First-principles data

1. monoclinic HfO2, Co_Hf, overall spin moment 4 μB when the defect charge is -1, 3 μB when it is -2: HSE06 + one-dimensional multiphonon theory (remark: the host also self-traps holes; from an extrapolated curve; other routes probably dominate; depends on where the coupling is taken; such values missed their lab check badly, and real capture can be far faster) hole capture cross-section σp at 300 K via direct multiphonon emission, defect charge q = -2 before capture 3.8e-18 cm², hole capture cross-section σp at 150 K via direct multiphonon emission, defect charge q = -2 before capture 1.8e-18 cm², hole capture cross-section σp at 450 K via direct multiphonon emission, defect charge q = -2 before capture 1.2e-17 cm², direct multiphonon hole capture coefficient at 300 K for the defect in charge state -2 2.5e-11 cm³/s, Ea(σp) near 300 K, q = -2 before capture 0.06 eV